We ran DFT-r2SCAN on CaPdCd (Pnma) and found that its temperature coefficient of resistance (TCR) at 300 K is 0.35 % per K, its volume resistivity at 77 K is 2.1 micro-ohm cm, its 8 nm wire resistivity at 300 K along the best of three axes is 22 micro-ohm cm, its current-weighted average electron MFP ⟨ℓ⟩ at 300 K is 15 nm, its transport relaxation time τtr (Drude model, 300 K) is 20 fs and its κel at 300 K from the Wiedemann–Franz relation is 68 W/(m K).